Simulation summary

water attack on cluster-modeled SiO2 (Si(OH)3-OSiH3) with Si-O bond rupture in aqueous solution, 6 further explicit waters, in pure water, associative path / r²SCAN-D4/SMD//B3LYP-D4 (remark: this method missed its lab check; in ωB97M-V/SMD it lies below a neighboring minimum, so is no barrier from that side) / first transition-state free energy with respect to infinitely separated reactants (silicon–oxygen bond formation and hydrogen transfer, 25 °C): 50.6 kJ/mol / ΔG(separated reactants → TS2) at 25 °C (H transfer): 62.2 kJ/mol / ΔG(separated reactants → Si-O cleavage TS3) at 25 °C: 67.3 kJ/mol
the aqueous cleavage of the Si-F bond of Si(OSiH3)3-F (a cluster model of fluorinated SiO2) by water (helped by HF), 3 further explicit waters, etchant at 1 mol/L, associative path / PBE0-D3(BJ)/SMD//B3LYP-D4 (remark: this method missed its lab check; in ωB97M-V/SMD it lies below a neighboring minimum, so is no barrier from that side) / first transition-state free energy with respect to infinitely separated reactants (silicon–oxygen bond formation and hydrogen transfer, 25 °C): 67.3 kJ/mol
aqueous cleavage of the Ge-O bond of Ge(GeH3)3-OH (a cluster model of germanium) by F⁻, 3 further explicit waters, etchant at 1 mol/L, associative path / PBE0-D3(BJ)/SMD//B3LYP-D4 (remark: this method missed its lab check; no saddle was found, so a constrained structure stands in for it) / activation free energy from the separated reactants to the first transition state (Ge–F bond formation) at 25 °C: 67.2 kJ/mol
H2SO4-aided reaction of Si(NH2)2F-NHSiH3 (SiN cluster model) with liquid water to break the Si-N bond, 3 further explicit waters, etchant at 1 mol/L, its parts already together, associative path / LC-ωPBE-D3(BJ)/SMD//B3LYP-D4 (remark: this method missed its lab check; in ωB97M-V/SMD it lies below a neighboring minimum, so is no barrier from that side) / activation free energy from the separated reactants to the first transition state (Si–O bond formation) at 25 °C: -0.7 kJ/mol / Gibbs free energy of the fourth transition state (H transfer) relative to the separated reactants at 25 °C: -80.0 kJ/mol / Gibbs energy of the eighth transition state relative to the separated reactants (H transfer, 25 °C): -111.6 kJ/mol
Ge–H bond oxidation in Ge(GeH3)2F-H (germanium cluster model) by aqueous H2O2, 3 further explicit waters, etchant at 1 mol/L, multistep oxidation / ωB97M-V/SMD//B3LYP-D4 (remark: this method missed its lab check; in ωB97M-V/SMD it lies below a neighboring minimum, so is no barrier from that side) / G(TS1) − ΣG(isolated reactants) at 25 °C (Ge–O bond formation and 2 H transfers): 66.6 kJ/mol
Ge–Si bond oxidation in Ge(SiH3)2F-SiH3 (SiGe model cluster) by aqueous HO2⁻, 3 further explicit waters, etchant at 1 mol/L, multistep oxidation / ωB97M-V/SMD//B3LYP-D4 (remark: this method missed its lab check; no saddle was found, so a constrained structure stands in for it) / activation free energy from the separated reactants to the first transition state (Si–O bond formation) at 25 °C: 18.9 kJ/mol
aqueous oxidation of the Si-Si bond of SiH(OSiH3)2-SiH3 (a cluster model of silicon's native oxide) by H2O2, 3 further explicit waters, etchant at 1 mol/L, multistep oxidation / PBE0-D3(BJ)/SMD//B3LYP-D4 (remark: this method missed its lab check; in ωB97M-V/SMD it lies below a neighboring minimum, so is no barrier from that side) / first transition-state free energy with respect to infinitely separated reactants (silicon–oxygen bond formation and hydrogen transfer, 25 °C): 62.6 kJ/mol
solution-phase Si-Si bond oxidation of Si(OH)3-SiH3 (Si cluster model, oxidizer: H2O2, solvent: water), 6 further explicit waters, etchant at 1 mol/L, multistep oxidation / ωB97M-V/C-PCM//B3LYP-D4 (remark: this method missed its lab check; in ωB97M-V/SMD it lies below a neighboring minimum, so is no barrier from that side) / first transition-state free energy with respect to infinitely separated reactants (silicon–oxygen bond formation and hydrogen transfer, 25 °C): 72.9 kJ/mol
the aqueous oxidation of the Si-H bond of Si(OH)F2-H by HO2⁻, 3 further explicit waters, etchant at 1 mol/L, multistep oxidation / ωB97M-V/SMD//B3LYP-D4 (remark: this method missed its lab check; the vibrations don't confirm a saddle) / activation free energy from the separated reactants to the first transition state (Si–O bond formation) at 25 °C: 24.7 kJ/mol
wet chemical oxidation of the Ge-Si bond in SiGe (cluster model GeF3-SiH3) by aqueous H2O2, 3 further explicit waters, etchant at 1 mol/L, multistep oxidation / PBE0-D3(BJ)/SMD//B3LYP-D4 (remark: this method missed its lab check; no saddle was found, so a constrained structure stands in for it) / Gibbs energy of the first transition state relative to the separated reactants (Si-O forms, Ge-Si breaks and 2 H transfers, 25 °C): 32.3 kJ/mol
Si–Si bond cleavage in the silicon cluster model Si(SiH3)F2-SiH3 by OH⁻ in the presence of N(CH3)4⁺ in aqueous solution, 3 further explicit waters, etchant at 1 mol/L, its parts already together, associative path / ωB97M-V/SMD//B3LYP-D4 (remark: this method missed its lab check; in ωB97M-V/SMD it lies below a neighboring minimum, so is no barrier from that side) / G(TS1) − ΣG(isolated reactants) at 25 °C (Si–O bond formation and 2 H transfers): 20.6 kJ/mol
aqueous cleavage of the Si-O bond of SiH-O at a corner of the cage Si4O6, whose other corners bear H (a cluster model of hydrogen silsesquioxane) by water, 3 further explicit waters, in pure water, associative path / ωB97M-V/SMD//B3LYP-D4 (remark: this method missed its lab check; no saddle was found, so a constrained structure stands in for it) / activation free energy from the separated reactants to the first transition state (Si–O bond formation) at 25 °C: 30.3 kJ/mol
aqueous Si–H oxidation of SiF3-H with HO2⁻ as the oxidizing agent, 3 further explicit waters, etchant at 1 mol/L, multistep oxidation / ωB97M-V/C-PCM//B3LYP-D4 (remark: this method missed its lab check; no saddle was found, so a constrained structure stands in for it; in ωB97M-V/SMD it lies below a neighboring minimum, so is no barrier from that side) / activation free energy from the separated reactants to the first transition state (Si–O bond formation) at 25 °C: 16.1 kJ/mol
the aqueous cleavage of the Ge-Ge bond of GeH2(GeH3)-GeH3 (a cluster model of germanium) by NH2O⁻, 3 further explicit waters, etchant at 1 mol/L, direct path with no adduct / r²SCAN-D4/SMD//B3LYP-D4 (remark: this method missed its lab check; no saddle was found, so a constrained structure stands in for it) / ΔG(TS1) vs. separated reactants (Ge-O forms, Ge-Ge breaks, 25 °C): 87.5 kJ/mol
water attack on cluster-modeled SiGe (SiH2(OH)-Ge(SiH3)3) with Si-Ge bond rupture in aqueous solution, 3 further explicit waters, in pure water, associative path / ωB97M-V/SMD//B3LYP-D4 (remark: this method missed its lab check; the vibrations don't confirm a saddle) / activation free energy from the separated reactants to the first transition state (Si–O bond formation) at 25 °C: 48.8 kJ/mol
oxidation of the Si–Ge linkage in the SiGe model compound SiH(GeH3)F–GeH3 with AcOOH in H2O, 3 further explicit waters, etchant at 1 mol/L, multistep oxidation / LC-ωPBE-D3(BJ)/SMD//B3LYP-D4 (remark: this method missed its lab check; in ωB97M-V/SMD it lies below a neighboring minimum, so is no barrier from that side) / first transition-state free energy with respect to infinitely separated reactants (silicon–oxygen bond formation and hydrogen transfer, 25 °C): 38.0 kJ/mol
aqueous cleavage of the Si-H bond of Si(SiH3)(PH2)(OH)-H (a cluster model of silicon with phosphorus) by water, 3 further explicit waters, in pure water, associative path / r²SCAN-D4/SMD//B3LYP-D4 (remark: this method missed its lab check; in ωB97M-V/SMD it lies below a neighboring minimum, so is no barrier from that side) / G(TS1) − ΣG(isolated reactants) at 25 °C (Si–O bond formation and 2 H transfers): 65.2 kJ/mol
rupture of the silicon–oxygen bond of the low-k organosilicate model compound Si(OSiH3)2(CH3)-OSiH3 by H3PO4 in an aqueous medium, 3 further explicit waters, etchant at 1 mol/L, associative path / r²SCAN-D4/SMD//B3LYP-D4 (remark: this method missed its lab check; in ωB97M-V/SMD it lies below a neighboring minimum, so is no barrier from that side) / activation free energy from the separated reactants to the first transition state (Si–O bond formation) at 25 °C: 77.4 kJ/mol
aqueous oxidation of the Si-P bond of SiH2(OH)-PH2 (a cluster model of phosphorus-doped silicon) by H2O2, 3 further explicit waters, etchant at 1 mol/L, multistep oxidation / r²SCAN-D4/SMD//B3LYP-D4 (remark: this method missed its lab check; in ωB97M-V/SMD it lies below a neighboring minimum, so is no barrier from that side) / first transition-state free energy with respect to infinitely separated reactants (silicon–oxygen bond formation and hydrogen transfer, 25 °C): 58.1 kJ/mol
Si–O bond cleavage at SiF2-O in the SiF2O(SiH2O) ring (a cluster model of strained SiO2) by HF in aqueous solution, 3 further explicit waters, etchant at 1 mol/L, associative path / DLPNO-CCSD(T)/CBS//B3LYP-D4 plus ωB97M-V/SMD solvation (remark: this method missed its lab check; no saddle was found, so a constrained structure stands in for it) / G(TS1) − ΣG(isolated reactants) at 25 °C (Si–O bond formation and 2 H transfers): 34.6 kJ/mol
wet-etch reaction in which aqueous OH⁻ breaks the Ge-Ge bond of germanium modeled as a GeF3-GeH3 cluster, 3 further explicit waters, etchant at 1 mol/L, associative path / ωB97M-V/SMD//B3LYP-D4 (remark: this method missed its lab check; no saddle was found, so a constrained structure stands in for it) / first transition-state free energy with respect to infinitely separated reactants (germanium–oxygen bond formation and hydrogen transfer, 25 °C): 35.6 kJ/mol
Ge(SiH3)F2-H + H2O2 reaction (aqueous Ge-H oxidation, cluster model of SiGe), 3 further explicit waters, etchant at 1 mol/L, multistep oxidation / PBE0-D3(BJ)/SMD//B3LYP-D4 (remark: this method missed its lab check; in ωB97M-V/SMD it lies below a neighboring minimum, so is no barrier from that side) / first transition-state free energy with respect to infinitely separated reactants (germanium–oxygen bond formation and hydrogen transfer, 25 °C): 38.0 kJ/mol
Ge-N bond-breaking reaction in wet etching of an oxidized germanium nitride surface (modeled as the cluster Ge(OH)3-NHGe(OH)3) by aqueous HF2⁻, 3 further explicit waters, etchant at 1 mol/L, associative path / r²SCAN-D4/SMD//B3LYP-D4 (remark: this method missed its lab check; in ωB97M-V/SMD it lies below a neighboring minimum, so is no barrier from that side) / activation free energy from the separated reactants to the first transition state (Ge–F bond formation) at 25 °C: 10.6 kJ/mol
wet-etch reaction in which aqueous OH⁻ breaks the Ge-Ge bond of germanium modeled as a GeH2F-GeH3 cluster, 3 further explicit waters, etchant at 1 mol/L, associative path / PBE0-D3(BJ)/SMD//B3LYP-D4 (remark: this method missed its lab check; no saddle was found, so a constrained structure stands in for it; in ωB97M-V/SMD it lies below a neighboring minimum, so is no barrier from that side) / activation free energy from the separated reactants to the first transition state (Ge–O bond formation) at 25 °C: 31.0 kJ/mol